{"compound": "hexagonal Mo2Tc2C3", "space_group": "P63/mmc, No. 194", "method": "DFT (r2SCAN)", "modulus of elasticity in shear [GPa]": 231, "elastic modulus [GPa]": 570}
{"compound": "NaNb24C12O8", "space_group": "P-3m1", "method": "DFT (r2SCAN)", "modulus of elasticity in shear [GPa]": 63, "elastic modulus [GPa]": 157}
{"compound": "GaAlSb2", "space_group": "I-42d", "method": "r²SCAN+rVV10", "modulus of elasticity in shear [GPa]": 33, "elastic modulus [GPa]": 84}
{"compound": "monoclinic Zr5TaC6", "space_group": "C2/m, No. 12", "method": "DFT (r2SCAN)", "modulus of elasticity in shear [GPa]": 190, "elastic modulus [GPa]": 454}
{"compound": "rhombohedral RbLa4Sb2AsTe2", "space_group": "R3m, No. 160", "method": "r²SCAN+rVV10", "modulus of elasticity in shear [GPa]": 24, "elastic modulus [GPa]": 62}
{"compound": "orthorhombic ordered Hg0.4Cd0.6Se0.6S0.4", "space_group": "C222, No. 21", "method": "r²SCAN+rVV10", "modulus of elasticity in shear [GPa]": 14, "elastic modulus [GPa]": 39}
{"compound": "monoclinic Mn3Rh4PdAgIn3", "space_group": "P21, No. 4", "method": "DFT (r2SCAN)", "modulus of elasticity in shear [GPa]": 61, "elastic modulus [GPa]": 161}
{"compound": "tetragonal La6Cu5Sb8", "space_group": "I-4, No. 82", "method": "DFT (PBEsol)", "modulus of elasticity in shear [GPa]": 46, "elastic modulus [GPa]": 114}
{"compound": "tetragonal tantalum tetratelluride (TaTe4)", "space_group": "P4/ncc, No. 130", "method": "r²SCAN+rVV10", "modulus of elasticity in shear [GPa]": 26, "elastic modulus [GPa]": 64}
{"compound": "PtZnSn", "space_group": "F-43m", "method": "DFT (r2SCAN)", "modulus of elasticity in shear [GPa]": 26, "elastic modulus [GPa]": 72}
{"compound": "monoclinic GdMg11FeSi11O36", "space_group": "Pm, No. 6", "method": "DFT (r2SCAN)", "modulus of elasticity in shear [GPa]": 111, "elastic modulus [GPa]": 284}
{"compound": "Ca3C18F2", "space_group": "P-62m", "method": "r²SCAN+rVV10", "modulus of elasticity in shear [GPa]": 82, "elastic modulus [GPa]": 206}
{"compound": "π-SnSe", "space_group": "P213", "method": "r²SCAN+rVV10", "modulus of elasticity in shear [GPa]": 15, "elastic modulus [GPa]": 38, "experiment": "SnSe (α, Pnma): shear modulus = 16 GPa, Young's modulus = 39 GPa"}
{"compound": "triclinic (As4S5)(S8)3", "space_group": "P1, No. 1", "method": "r²SCAN+rVV10", "modulus of elasticity in shear [GPa]": 4, "elastic modulus [GPa]": 11}
{"compound": "BiMgSbO6", "space_group": "P42nm", "method": "r²SCAN+rVV10", "modulus of elasticity in shear [GPa]": 86, "elastic modulus [GPa]": 221}
{"compound": "Sr3Cu2F12", "space_group": "Ia-3d", "method": "DFT (r2SCAN)", "modulus of elasticity in shear [GPa]": 23, "elastic modulus [GPa]": 59}